Calculated properties

HSE06 gives copper replacing silicon in 4H-silicon carbide (4H polytype, charge -2, spin 1/2, on the hexagonal site of Si, about Cs symmetry, nucleus: Cu with 4 C at 2.01 to 2.05 Å, part of the defect and with the most spin) (remark: transition-metal guests' couplings missed their lab check; much of the isotropic part may be the PAW potential's error; the orbital term is left out, and may be large) a smallest-magnitude principal value of the ⁶³Cu hyperfine tensor of -31.4 MHz, an intermediate-magnitude principal value of the ⁶³Cu hyperfine tensor of 83.4 MHz, a largest-magnitude principal ⁶³Cu HFCC of -483 MHz and a core-polarization contribution to the isotropic hyperfine coupling constant of ⁶³Cu of -116 MHz.